Computed values

When fcc Ir Σ3(112)[1-10] symmetrical tilt grain boundary with Mo solute (substituting for Ir 0.5 Å from the boundary plane, one solute atom per 0.72 nm²) is calculated with r2SCAN meta-GGA (remark: this method missed its lab check), the energy change on moving the solute from a substitutional site in bulk Ir to the segregation site is 0.35 eV. When Ta at the Ir(111)/β-Si₃N₄(0001) coincidence interface (one solute atom per 1.60 nm², matched at 25:3 surface cells, rotated by 30°, Si3N4 strained by 3.2% and 3.2%) is calculated with r2SCAN meta-GGA (remark: not checked against measurements; an idealized interface, with no sites tried inside the Si3N4), the minimum segregation energy over all sites, relative to a substitutional site in bulk Ir (negative if bound) is -0.83 eV.